r²SCAN+rVV10 predicts that HfO2 in the polar orthorhombic Pca2_1 structure with S substituted on 3.12% of the anion sites (Hf32O62S2 periodic cell, no epitaxial constraint, relaxed lattice) has a ⟨Z*⟩ of Hf of 5.21 e, a ⟨Z*⟩ of O of -2.63 e and a ⟨Z*⟩ of S of -1.89 e. PW6B95-D3(BJ)//ωB97X-D3(BJ) predicts that the gas-phase addition OsO4 + HF → OsO3(OH)F (remark: not checked against measurements) has a Δ‡H at 298 K (singlet PES, referenced to separated reactants) of 86.1 kJ mol⁻¹. r²SCAN+rVV10 predicts that the removal of one surface atom as Ru(g) on S-covered Ru(10-10) at a coverage of 4.4 S atoms/nm², starting from the clean surface (in-plane supercell area: 0.92 nm2) (remark: not checked against measurements; an upper bound; its electronic state is in doubt; r2SCAN+rVV10's magnetism here may be an artefact) has an E_rem, lowest value among the sites found, any ligands sourced from the surface of 7.50 eV. ωB97M-V//ωB97X-D3(BJ) predicts that the product complex of the gas-phase protolysis RuH(O)F3 + H2 → RuH2(O)F2 + HF (singlet) (remark: not checked against measurements; a species has a lower, rearranged form) has a relative enthalpy ΔH at 298 K (isolated reactants taken as zero) of -83.1 kJ mol⁻¹. HSE06 gives Zn on Ga's site next to a vacancy of As in zinc-blende GaAs in F-43m (net spin 1 μB at charge -1 and 0 μB at charge -2) (remark: one charge is never the lowest (negative U); such values missed their lab check) an E(q = -1, Req of q = -2) − E(q = -1, Req of q = -1) of 0.39 eV and an E(q = -2, Req of q = -1) − E(q = -2, Req of q = -2) of 0.48 eV. PBEsol on HSE06 geometries gives a Fe dopant on a La site (FeLa) in hexagonal lanthanum sesquioxide in P-3m1, No. 164 (charge +3, spin 2, about C1 symmetry, nucleus: La with 7 O at 2.31 to 2.71 Å, 6.01 Å from the atom with the most spin) (remark: hardly checked against measurements for such a metal; this charge is never the stable one; a lower, rearranged state exists; not a gapped ground state in this method; the isotropic part lacks core polarization) an isotropic part of the ¹³⁹La hyperfine tensor of -5.16 MHz and an anisotropic ¹³⁹La hyperfine coupling constant b (A∥ = a + 2b) of 8.29 MHz. r²SCAN gives an O vacancy next to a Ba dopant on a Hf site (VO–BaHf) in monoclinic hafnium(IV) oxide in P21/c, No. 14 (O sublattice position coordinated by 3 Hf atoms, mean separation 2.08 Å, total spin magnetization 1 μB (charge state +1), 0 μB (charge state 0)) (remark: one charge is never the lowest (negative U); from an extrapolated curve; such values missed their lab check) an E(q = +1, Req of q = 0) − E(q = +1, Req of q = +1) of 0.65 eV and a S (q = +1, from the q = 0 geometry) of 20. r²SCAN + T-matrix gives an interstitial O atom (O(i)) in zinc-blende aluminum monophosphide (q = -2) (remark: not checked against measurements; the defect's scattering is probably a little low; a charged defect's resonance can depend on the cell's size) a f_res,min from the phonon scattering phase shifts, sharp or broad resonance of 5.1 THz.